Simulation summary

hydroxylated α-Al<sub>2</sub>O<sub>3</sub>(0001) termination with 15.3 μ-OH/nm², F atom (bonded to Br; accepting 2 H bonds from O; one of 3 alike) of intact adsorbed BrF3, areal coverage of 0.73 per square nanometer by r2SCAN ΔSCF on r2SCAN+rVV10 geometries (remark: not checked against measurements) => initial-state part of the F 1s shift (relative to F bonded to Br in gaseous BrF3, 1.83 Å from its heavy neighbour) -1.29 eV